Simulation summary

Formula  Symmetry  System  Theory  Remark  Work function [eV]  experimental value
(001)-oriented Ni3Sn2Sb2 surface  C2/m  thickness t = 10.1 Å  DFT-LDA  -  4.45  -
AlN  -  neutral Al monovacancy in a sheet, 32-atom supercell  GGA-PBE  -  4.98  -
LaAlGe  -  (110)-oriented slab, ~8 Å thick, outermost Al replaced by Ga  r²SCAN  -  3.55  -
(010)-oriented TiWGa6 surface  C2/m  thickness t = 5.7 Å  r²SCAN  -  4.44  -
(100)-oriented La4BiSb surface  I4mm  thickness t = 4.7 Å  GGA-PBE  -  2.77  -
(11-20)-oriented Si2CGe surface  R3m  thickness t = 7.1 Å  revPBE+D3(BJ)  -  4.74  -
TiSSe  -  neutral Se monovacancy in a sheet, 36-atom supercell  DFT-LDA  doubtful  5.50  -
CoFe  -  (110)-oriented slab, roughly 8 angstroms thick  r²SCAN  -  4.90  -
(111)-oriented L12 Fe3Pt surface  Pm-3m  thickness t = 4.3 Å  r²SCAN  -  4.84  -
MgFeClI3  -  two-dimensional crystal  GGA-PBE  doubtful  4.98  -
(010)-oriented Ta2AsP surface  Imm2  thickness t = 10.2 Å  GGA-PBEsol  -  4.74  -
(100)-oriented NiSi surface  Pmmn  thickness t = 5.9 Å  GGA-PBEsol  -  4.96  NiSi (Pnma): work function = 4.84 eV
(100)-oriented CoNiCu surface  Imm2  thickness t = 6.2 Å  GGA-PBEsol  -  4.56  -
TiPtSi2  -  (010) film, about 9 Å thick (on the ordered crystal's own axes)  GGA-PBE  -  4.75  -
(100)-oriented Zr3Ga2 surface  P4/mbm  thickness t = 7.3 Å  GGA-PBEsol  -  3.79  -
(100)-oriented IrPtGe2 surface  Pmn2_1  thickness t = 9.1 Å  r²SCAN  -  4.87  -
HfTiN2  P4/nmm  (100) surface, 9.4 Å film  GGA-PBEsol  -  3.05  -
(010)-oriented Ti2CoCu surface  P2_1/m  thickness t = 9.0 Å  DFT-LDA  -  3.99  -
(001)-oriented ReSTe surface  F-43m  thickness t = 15.1 Å  r²SCAN  -  4.77  -
HfSSe  -  I atom occupying a Se lattice site (site 1 of 3) in a sheet, substituted fraction x = 1/9  GGA-PBE  doubtful  4.97  -
(10-10)-oriented Hf2S surface  P6_3/mmc  thickness t = 11.6 Å  GGA-PBEsol  -  3.97  -
(001)-oriented PtS2 surface  Pnnm  thickness t = 9.2 Å  revPBE  -  4.86  -
(110)-oriented PtAgCuZn surface  Pmm2  thickness t = 4.5 Å  GGA-PBEsol  doubtful: the k-mesh, or the interpolation on it, may be too coarse  4.94  -
β-SbO2  C2/c  (110) surface, 10.1 Å film  GGA-PBEsol  -  5.86  -